{"formula": "GaP(110) [F4̄3m] on top of InGaP₂(112) [P4̄m2] [zincblende (110)]", "xc": "r2SCAN+rVV10", "W_sep [J/m²]": 1.93, "minimum film–substrate interatomic distance [Å]": 2.36, "dipole at the interface [eV]": 0.11}